Calculated properties

When one Cl2 molecule in non-crystalline SiO2 is calculated with transition-state theory on r²SCAN on r²SCAN+rVV10 geometries (remark: not checked against measurements; a learned potential made the glass; may hold only below about 10^2 Pa; uncertain by an order of magnitude or more; a real film may be far more permeable), the lg P at 25 °C (permeability P in mol/(m·s·Pa), dilute permeant, median over 5 cells) is -45.8.